Computed values

In2Ge3SiS2 [P3m1] was studied in r2SCAN+rVV10, where its modulus of elasticity in shear equals 28 GPa and its tensile modulus equals 68 GPa.
Within phonons alone in r2SCAN, at 300 K, Pd2Li3 [R-3m] is found to have an electronic mean free path ℓ at room temperature calculated with r²SCAN of 20.3 nm.
Within r2SCAN+rVV10, molybdenum dioxide (MoO2) [P63/mmc] is found to have a modulus of elasticity in shear of 63 GPa and a tensile modulus of 160 GPa.
Zn3BeSe4 [P-4m2] was studied in r2SCAN, where its modulus of elasticity in shear equals 34 GPa and its tensile modulus equals 89 GPa.
rutile-type vanadium(II) fluoride (temperature: 300) was studied in Boltzmann equation in r2SCAN+U, where its mode-averaged phonon linewidth normalized by frequency at room temperature in r2SCAN with a Hubbard U correction equals 1.5 % and its relative contribution of phonon coherences to the lattice thermal conductivity at room temperature (BTE, r2SCAN+U) equals 2.00 %.
MgGeTeO6 [P42nm] was studied in HSE06, where its computed smallest valence-to-conduction band separation at the same k-point equals 3.22 eV, its bandgap calculated with spin–orbit coupling (SOC) equals 3.23 eV, its theoretical density equals 5.78 g/cc and its signed distance to the hull of all other phases (positive above) equals 14 meV atom⁻¹.
NiDyB4 [I4/mmm] was studied in r2SCAN, where its theoretical density equals 7.34 g/cc, its signed distance to the hull of all other phases (positive above) equals -34 meV atom⁻¹ and its DOS at the Fermi level equals 0.28 per eV per atom.
Within PBEsol, LiCa3La3Mg6Au8Te6 [P4/nmm] is found to have a bulk modulus of 59 GPa.